Computed values

Calculations on Ptᵢ in alpha-alumina (R3̄c, No. 167) (charge -1, spin 1/2, about C1 symmetry, nucleus: Al with 5 O at 1.84 to 1.94 Å, 2.29 Å from the atom with the most spin) with PBEsol on HSE06 geometries (remark: this charge is never the stable one) yield a quadrupole coupling constant C_Q(²⁷Al) of -11.5 MHz and a Voronoi atomic spin population ρ of 0.064 electrons.
Calculations on Zn on Al's site next to a vacancy of N in wurtzite AlN (P63mc) (charge +1, spin 1/2, about Cs symmetry, nucleus: Al with 3 N at 1.82 to 1.83 Å, 3.53 Å from the atom with the most spin) with r2SCAN on HSE06 geometries yield a quadrupole coupling constant C_Q(²⁷Al) of 27.0 MHz and a Voronoi atomic spin population ρ of 0.107 electrons.
Calculations on Al on La's site next to a vacancy of O in hexagonal La2O3 (P-3m1) (charge -1, spin 1/2, on the O site with 4 La at a mean 2.39 Å, about Cs symmetry, nucleus: Al with 3 O at 1.84 to 1.86 Å, part of the defect, 3.93 Å from the atom with the most spin) with r2SCAN on HSE06 geometries yield a quadrupole coupling constant C_Q(²⁷Al) of 8.19 MHz and a Voronoi atomic spin population ρ of -0.002 electrons.